| formula | symmetry | system | theory | remark | energy of substitution [eV] |
|---|---|---|---|---|---|
| Zr₅Pb₃Te | P6₃/mcm | Ti-on-Zr substitution (8-fold site), 1 out of 20 | SOGGA11 | doubtful: it includes the strain energy of another functional's geometry | 0.63 |
| Sr2Bi3 | C2/m | Ag substituting for Bi (9-fold site), 1 in 15 | PET-MAD-S 1.6 (machine-learned potential) | - | 0.39 |
| MgCu2SiS4 | Pmn21 | Sr substituting for Mg, 1 in 4 | SOGGA11 | - | -0.94 |
| Mg₃In | P6₃/mmc | Sn-on-In substitution, 1 out of 12 | vdW-DF2 | doubtful: it includes the strain energy of another functional's geometry | -0.01 |
| AgCd₂GaSe₄ | I4̄2m | Al-on-Ga substitution, 1 out of 5 | vdW-DF3-opt2 | doubtful: it includes the strain energy of another functional's geometry | -0.84 |
| stannite Cu₂CdGeTe₄ | - | Ga-on-Cd substitution, 1 out of 5 | DFT-r2SCAN | doubtful | 0.48 |
| FeCo₃Si₄ | R3 | Ga-on-Si substitution (next to 6 Co, 1 Fe and 6 Si), 1 out of 16 | PET-OMat-S (machine-learned potential) | - | 0.85 |
| SrCa₂Zn₉ | C2/m | Hg-on-Zn substitution (site 3 of 3), 1 out of 27 | DFT-HSE06 | - | -0.25 |
| InGa₃P₃Sb | Pm | Si-on-In substitution, 1 out of 4 | LAK | doubtful: it includes the strain energy of another functional's geometry | 1.10 |
| Nb₆SnS₈ | P3̄ | O-on-S substitution (6-fold site), 1 out of 16 | DFT-PBEsol | - | -0.55 |
| RbLiZnO₂ | I4̄m2 | Cd-on-Li substitution, 1 out of 5 | r2SCAN+rVV10 | doubtful: it includes the strain energy of another functional's geometry | 4.52 |
| InGa₃PAs₃ | Pmm2 | Be-on-Ga substitution (next to 3 As and 1 P), 1 out of 12 | DFT-r2SCAN | doubtful | 0.80 |